First-principles data

DFT-r2SCAN predicts that C54 TiSi2 (Fddd) (+1.2% uniaxial strain along [001]) has a dimensionless electron–phonon coupling λ$_{el}$-ph of 0.301 and a mean free path of electrons at 300 K of 11.59 nm. DFT-PBEsol gives Ga$_2$ZnCu$_3$ (P4/mmm, no. 123) a volume of 12.9 Å3/atom. DFT-r2SCAN gives In$_6$As$_5$N (P31m, no. 157) (biaxially strained by +1% in the (10-10) plane) a computed E$_{gap}$ of 0.00 eV. PET-MAD-S 1.6 (machine-learned potential) predicts that MoN$_2$ (P-6m2, no. 187) (biaxially strained by -1% in the (0001) plane) has a volume of 9.1 Å3/atom. MACE-MPA-0+D3(BJ) (machine-learned potential) gives Ca$_2$AsPS$_6$ (R3, no. 146) (biaxially strained by +1% in the (0001) plane) a lowest zone-centre optic mode frequency (negative when imaginary) of 58.32 cm⁻¹. DFT-r2SCAN gives Li$_2$SiS$_3$ (Cmc2$_1$, no. 36) (under an applied pressure of 6 GPa) a volume strain ε$_V$ of -11.03 %. DFT (LDA) predicts that Ca$_2$SrSSe$_2$ (Immm, no. 71) (biaxially strained by -2.4% in the (001) plane) (remark: without LO-TO splitting) has a top zone-centre optical mode of 272 cm⁻¹. DFT-PBEsol predicts that SrPt$_2$GeAl (I-4m2, no. 119) has an enthalpy of formation of -0.85 eV per atom.